Computed values

formula  symmetry  system  method  result  experimental value
LuO7ScSi2  C2  under biaxial strain of +1.6% in the (010) plane, other dimensions fixed  DFT-PBEsol  mean nearest-neighbour (NN) spacing 1.738 Å; distance from silicon to the closest atom in its first coordination shell 1.642 Å; maximum first-shell Si–neighbour separation r_max 1.652 Å  -
GePd2Pt2Si3  Pm  shear strain of +1.5% between the [100] and [010] directions  MACE-MPA-0 (machine-learned potential)  strain energy 0.660 meV per atom; shear stress τ 0.917 GPa  -
Ni2SSe  P-6m2  -  DFT-PBEsol  atomic volume 13.8 A^3/atom  -
S2Sn  Fd-3m  -  AM05  theoretical energy gap 1.21 eV  S2Sn (P-3m1): band gap 2.1 eV (n-type)
B20 CoSi  P213  -1.5% (001) biaxial strain  PET-OMat-S+D3(BJ) (machine-learned potential)  lowest zone-center optical phonon frequency (negative if imaginary) 207.5 cm^-1  -
eta-AuSn4  Ccce  +1.5% (010) biaxial strain  DFT (r2SCAN)  density of states within about 0.2 eV of the Fermi energy 0.423 states/eV per atom; strain energy 2.582 meV per atom; average in-plane stress (σxx + σyy)/2 (tensile > 0) 0.900 GPa  -
BrI2PbRb  P4/mmm  at p = 3 GPa  PET-OMAD-S (machine-learned potential)  atomic volume 40.3 A^3/atom  -
HfO8Sn3  P-42m  at p = 2 GPa  SCAN  theoretical Eg^dir 2.502 eV  -